DFT results

Q: What does HSE06-D3(BJ)//r2SCAN+rVV10 give for the reaction C8H18O3P* + H2O → OctPO3H2 + OH* at a full inhibitor layer of octylphosphonic acid (bound by OctPO3H2 + OH* → PC8H17O3* + H* + H2O; 5.0 per nm²) on amorphous HfO<sub>2</sub> film surface with an areal OH density of 6.7/nm² (lateral cell area: 1.19 nm²) (remark: r2SCAN+rVV10 missed its lab check on layers' densities and losses; a higher saddle may lie on the way; an unconfirmed saddle; one patch of a glass that a learned potential made; other bonds change too; the top comes before the co-reactant splits)?
A: The transition-state energy relative to the adsorbed state is 0.72 eV and the transition-state energy relative to the separated reactants is 0.55 eV.